DFT results

r2SCAN meta-GGA predicts that a S–H defect pair (S$_{O}$–H$_{i}$) in monoclinic hafnium oxide (remark: S_O–H_i(+5) may not be converged; a level of S_O–H_i may be missing) has a complex binding energy ((S$_{O}$–H$_{i}$)$^{+5}$ formed from S$_{O}^{+4}$ + H$_{i}^{+1}$, energy cost of separating the pair) of -0.50 eV.